Computed values

methyl-functionalized amorphous SiO2 (model of SiOCH) with 2.8 Si-CH3/nm² and 1.4 OH/nm², full inhibitor layer of octylphosphonic acid (bound by OctPO3H2 + OH* → PC8H18O3* + H2O), 1.45 nm² periodic slab, molecular surface concentration 0.7 nm⁻² by r²SCAN+rVV10 (remark: another form might fill its gaps; one patch of a glass that a learned potential made; the slab may have a lower form) => ⟨d(O–Si)⟩ for bonds to the surface 1.63 angstrom, mean Bader charge summed over the atoms of a molecule's largest adsorbed fragment -0.84 e, inhibitor-induced change in the dipole moment of the cell, relative to the uninhibited surface, positive if its positive end points away from the surface 0.15 e Å
a-Si3N4 slab terminated by NH2 (4.3 nm⁻²) and NH (4.3 nm⁻²), full inhibitor layer of acetic acid (bound by AcOH + NH2* → C2H3O2* + NH3), 1.16 nm² periodic slab, molecular surface concentration 4.3 nm⁻² by r²SCAN+rVV10 (remark: one patch of a glass that a learned potential made; the slab has a lower form) => ⟨d(O–Si)⟩ for bonds to the surface 1.67 angstrom, mean Bader charge summed over the atoms of a molecule's largest adsorbed fragment -0.86 e, inhibitor-induced change in the dipole moment of the cell, relative to the uninhibited surface, positive if its positive end points away from the surface -0.48 e Å